DFT results

crystal; space group; method; calculated smallest valence-to-conduction band separation at the same k-point [eV]
TlLaHf2S6; Pmc21; r²SCAN+rVV10; 1.37